Calculated properties

NiAgCu<sub>2</sub> [I4/mmm]
functional: optB88-vdW
average electron speed at the Fermi level: 5.710 10⁵ m/s

WMoN [R3m]
functional: DFT (LDA)
DOS within ~0.2 eV of E<sub>F</sub>: 0.537 states/eV per atom
average electron speed at the Fermi level: 4.181 10⁵ m/s